According to DFT (PBE), GaAlTeO6 (P312) has a calculated band gap of 1.45 eV.